Simulation summary

crystal & symmetry & case & functional & remark & result \\
\hline
hexagonal La2O3 & #164 & vanadium replacing La, charge +2, atom: O with 1 V at 1.72 Å and 3 La at 2.68 to 2.95 Å, 1.7 Å from the defect & HSE06 ΔSCF on r2SCAN geometries & such values missed their lab check & core-level O 1s binding-energy shift (relative to the same site in the perfect crystal) 1.83 eV; core-level O 1s binding-energy shift (relative to the mean over O's sites in the perfect crystal) 1.96 eV \\
amorphous In-Ga oxide (In:Ga = 3:1) & - & O atom (neighbours Ga at 1.87 Å (which has 4 O), Ga at 1.94 Å (3 O), In at 2.21 Å (6 O); 3.27 Å from the defect) at an O vacancy (charge 0; the missing O was bonded to 2 In and 2 Ga; nearest metals Ga at 1.5 Å, Ga at 1.7 Å, In at 2.5 Å, In at 2.7 Å and In at 3.6 Å) & LAK ΔSCF on r2SCAN geometries & not checked against measurements; a learned potential made the glass & core-level O 1s binding-energy shift (relative to its element's mean in the defect-free film) 0.19 eV \\